Calculated properties

We ran PET-MAD-S 1.6+D3(BJ) (machine-learned potential) on orthorhombic AtCl3 in #36 (+5.4% shear strain between [100] and [001]) (remark: doubtful: it relaxed to a cell whose proportions differ from the given one's by over 8%) and found that its total energy per atom referenced to zero strain is 0.935 meV atom⁻¹ and its shear stress is 0.165 GPa.

We ran PBEsol on Y2Ag2TeSSe2 in Cm and found that its average electron effective mass is 0.41 m_0.

We ran r²SCAN on hexagonal CuZnAs in #186 and found that its average volume per atom is 18 Å³ per atom.

We ran r²SCAN on B3AlP2Sb2 in P3m1 (remark: doubtful: the gap is so narrow that the bands may be inverted) and found that its average electron effective mass is 0.33 m_0.

We ran PBEsol on Mg2LaScMn4Al2 in C222 and found that its density is 4.766 g cm⁻³, its a is 5.859 angstrom, its unit cell dimension c is 5.874 angstrom, its mean La–neighbor distance (16 nearest neighbors) is 3.197 angstrom and its mean Sc–neighbor distance (16 nearest neighbors) is 3.183 angstrom.

We ran GFN1-xTB (tight binding) on rhombohedral AlB4P3As2 in #160 and found that its polycrystalline shear wave velocity is 4.687 km s⁻¹ and its θD from elastic constants is 640.0 K.

When Eu2FeH6 in Fm-3m (+1% biaxial strain in the (001) plane) is calculated with PBEsol, the highest spin magnetic moment among all atomic sites is 6.557 μ_B, the total energy per atom referenced to zero strain is 0.714 meV atom⁻¹ and the average in-plane stress (σxx + σyy)/2 (tensile > 0) is 1.409 GPa.

When tetragonal ordered Mg0.5Zn0.5Te in #115 (-2.25% biaxial strain in the (001) plane, other dimensions held) is calculated with r²SCAN, the lowest optical-branch frequency at the BZ center (negative for an imaginary mode) is 40.61 cm-1, the orientationally averaged electronic relative permittivity εr,∞ is 6.240, the n∞ (orientational average) is 2.498 and the optical birefringence (extraordinary minus ordinary) is -0.032.

We ran HSE06 on tetragonal CdMnSn in #129 (remark: not the ground state) and found that its magnetic moment is 0.0 Bohr magnetons per atom.

When monoclinic LaCuSnS3 in #11 (+1% biaxial strain in the (001) plane) is calculated with r2SCANh, the calculated energy gap is 2.0 eV.

We ran HSE06 on orthorhombic ordered Ta0.4Nb0.6 in #69 and found that its DOS near EF (about ±0.2 eV) is 1.180 states/eV per atom.

We ran LDA on monoclinic Bi2SSe2 in #12 and found that its calculated Eg^dir is 0.681 eV.